HSE gives NaMg4P3 in R-3m a calculated smallest direct gap of 2.30 eV and a calculated band gap including spin-orbit coupling of 2.02 eV.
HSE predicts that trigonal Ba3Mg2Cu2Sb4 in P-3m1 has a calculated smallest direct gap of 1.19 eV, a calculated band gap including spin-orbit coupling of 0.55 eV and a calculated direct band gap with SOC of 1.02 eV.